DFT results

At the DFT-r2SCAN level, a (100)-oriented surface of orthorhombic Co₃B (#62) (thickness t = 7.6 Å) shows a ⟨d_NN⟩ of 2.001 Å, a film thickness measured between the outermost atomic centers of 6.977 Å and a minimum distance between any two atoms of 1.911 Å.

According to rVV10, an atomically thin sheet of monoclinic SbSeCl (#11) (3-layer) has a ⟨d_NN⟩ of 2.813 Å, a thickness between the outermost atoms of 15.56 Å and an average interlayer spacing of 6.070 Å.

According to DFT-r2SCAN, a (110)-oriented surface of cubic YbPdBi (#216) (thickness t = 4.7 Å) has a ⟨d_NN⟩ of 2.722 Å, a film thickness measured between the outermost atomic centers of 2.399 Å and a minimum distance between any two atoms of 2.691 Å.

At the DFT-r2SCAN level, the (10-10) surface of Mg3TiRh4 (R-3m) (5.0 Å film) shows a ⟨d_NN⟩ of 2.508 Å, a film thickness measured between the outermost atomic centers of 4.049 Å and a minimum distance between any two atoms of 2.295 Å.

At the DFT-PBEsol level, a (001) film of Ti3Zn2O (about 8 Å thick (on the ordered crystal's own axes), with Zr for the outermost Ti) shows a ⟨d_NN⟩ of 2.178 Å, a thickness between the outermost atoms of 8.001 Å and a nearest-neighbour distance from a substitution site to the rest of the slab of 2.010 Å.

At the DFT-r2SCAN level, a (110)-oriented surface of MnP-type PdSn (thickness t = 6.6 Å) shows a ⟨d_NN⟩ of 2.636 Å, a film thickness measured between the outermost atomic centers of 5.932 Å and a minimum distance between any two atoms of 2.590 Å.

At the DFT-r2SCAN level, the (10-10) surface of Mg2Pd3Sn (P-3m1) (7.8 Å film) shows a ⟨d_NN⟩ of 2.647 Å, a film thickness measured between the outermost atomic centers of 6.362 Å and a minimum distance between any two atoms of 2.575 Å.

According to DFT-r2SCAN, a (100)-oriented surface of tetragonal Pd₅Ag₄ (#139) (thickness t = 16.8 Å) has a ⟨d_NN⟩ of 2.773 Å, a film thickness measured between the outermost atomic centers of 15.64 Å and a minimum distance between any two atoms of 2.725 Å.

According to DFT-r2SCAN, a (101̄0)-oriented surface of trigonal Ba₂SrSb₂ (#164) (thickness t = 9.9 Å) has a ⟨d_NN⟩ of 3.358 Å, a film thickness measured between the outermost atomic centers of 8.359 Å and a minimum distance between any two atoms of 3.329 Å.

At the DFT-HSE06 level, the (110) surface of B4CO4 (I-4) (4.0 Å film) shows a ⟨d_NN⟩ of 1.370 Å, a film thickness measured between the outermost atomic centers of 3.288 Å and a minimum distance between any two atoms of 1.332 Å.

At the DFT-HSE06 level, a (112̄0)-oriented surface of rhombohedral K₄BeP₂ (#166) (thickness t = 11.0 Å) shows a ⟨d_NN⟩ of 2.658 Å, a film thickness measured between the outermost atomic centers of 8.528 Å and a minimum distance between any two atoms of 1.984 Å.

At the DFT-r2SCAN level, a (110)-oriented surface of orthorhombic Y₂Cu₂Ga (#65) (thickness t = 7.7 Å) shows a ⟨d_NN⟩ of 2.641 Å, a film thickness measured between the outermost atomic centers of 6.343 Å and a minimum distance between any two atoms of 2.455 Å.